Computed values

When γ-Si3N4 (Fd-3m) (+4.5% uniaxial strain along [111], other dimensions held) is calculated with GFN1-xTB (tight binding), the calculated band gap is 4.0 eV. When unstrained Si3N4 (c (cubic), Fd-3m) is measured, the band gap is 4.8 eV.
When SnSi3O8 (Cmmm) is calculated with TASK, the calculated band gap is 5.5 eV.